Simulation summary

Task: estimate the GFN1-xTB (tight binding) result for B3 BeTe (+0.75% biaxial strain parallel to (001)).
Answer: energy relative to the unstrained cell 1.137 meV/atom and mean in-plane stress, positive in tension 1.139 GPa

Q: What does rigid-ion Morse (force field) give for ZnO (space group F-43m) (uniaxial [110] strain of -2.4%)?
A: The energy relative to the unstrained cell is 2.338 meV/atom and the uniaxial stress, positive in tension is -2.748 GPa.